Computed values

crystal, method, remark, segregation energy from the same defect in bulk IrAl (negative if bound) [eV]
migration of the Al self-interstitial along the Σ5 (310)[001] STGB in CsCl-type IrAl, RPBE, not checked against measurements, -7.16